DFT results

* Cu$_{3}$TaS$_{2}$Te$_{2}$ in Cmm2: r2SCAN meta-GGA volume 23.5 Å³/atom
* AuCu$_{4}$In in P3m1: AM05 volume 14.3 Å³/atom